First-principles data

We ran HSE06 on a (100) film of Cu3In2AlO6 (about 14 Å thick (on the ordered crystal's own axes)) and found that its calculated E<sub>g</sub> is 1.27 eV.
We ran r2SCAN+rVV10 on the (10-10) face of Mo-Al compound MoAl<sub>5</sub> (space group P6<sub>3</sub>22) (slab thickness = 8.5 Å) and found that its electronic DOS in a window of about ±0.2 eV centered on the Fermi energy is 0.486 states/eV per atom.
When the (11-20) face of MgAl<sub>2</sub>N<sub>2</sub> (magnesium aluminum nitride) (space group R-3m) (slab thickness = 9.1 Å) is calculated with PBE, the ionization potential (IP) is 4.00 eV.
We ran PBEsol on LuYO<sub>3</sub> (lutetium yttrium oxide) (space group C2/m) (remark: doubtful) and found that its electron effective mass is 0.46 m₀.
We ran LDA on the (11-20) surface of Zn5S2Te3 (space group R3m) (6.1 Å film) and found that its calculated minimum vertical band gap is 1.904 eV.
When GaS (gallium sulfide) (space group P6<sub>3</sub>mc) is calculated with r2SCAN+D3(BJ), the hole effective mass m<sub>h</sub>* harmonically averaged over directions is 0.484 m₀.
When a 2D sheet of Bi<sub>3</sub>SbTe<sub>6</sub> (space group Cm) (layer count 1) is calculated with HSE06@PBE, the calculated minimum vertical band gap is 1.567 eV.
We ran revPBE on the (11-20) surface of BaCd2SbBi (space group P3m1) (7.4 Å film) and found that its EA is 2.87 eV.